Calculated properties

## AgPd₂Zn (space group Fm3̄m), relaxed from Fm-3m
GGA-PBEsol results
formation energy: -0.30 eV per atom

## Ca₂MnZnO₂SeS (space group P3m1)
GGA-PBEsol results
formation energy: -1.79 eV per atom

## CaZnSn (space group P6₃/mmc)
r²SCAN results
formation energy: -0.57 eV per atom

## SrCd₅Se₆ (space group C2/m)
PET-OMat-S (machine-learned potential) results
formation energy: -0.73 eV per atom

## CrTi5ZrN7 (space group R3m)
PET-OMat-S (machine-learned potential) results
formation energy: -1.57 eV per atom

## TaMnCoRh (space group I4̄m2)
GGA-PBEsol results
formation energy: -0.23 eV per atom

## NbRh₂Co (space group P4/mmm)
HSE06 results
formation energy: -0.34 eV per atom

## Ni₂SnSb (space group P6̄m2)
MS1 results
formation energy: -0.34 eV per atom

## TiTa3C3Si (space group R3m)
MACE-MPA-0 (machine-learned potential) results
formation energy: -0.62 eV per atom

## Mn3Pt (space group P-4m2)
BEEF-vdW results
remark: doubtful: it includes the strain energy of another functional's geometry
formation energy: -0.17 eV per atom

## CoAg (space group P2₁/m)
optB88-vdW results
remark: doubtful: it includes the strain energy of another functional's geometry
formation energy: 0.38 eV per atom

## Ta₂In₃ (space group P4/m)
HSE06 results
formation energy: 0.20 eV per atom

## Ti₅Ru₃ (space group Im3̄m)
vdW-DF results
remark: doubtful: it includes the strain energy of another functional's geometry
formation energy: -0.55 eV per atom

## TiRhAgSn (space group F4̄3m)
GGA-PBEsol results
formation energy: -0.36 eV per atom

## Ru3RhPt2 (space group P3m1)
LDA results
remark: doubtful: it includes the strain energy of another functional's geometry
formation energy: 0.01 eV per atom

## Hf₄TaC₅ (space group I4/m)
HSE06 results
remark: doubtful: it includes the strain energy of another functional's geometry
formation energy: -1.03 eV per atom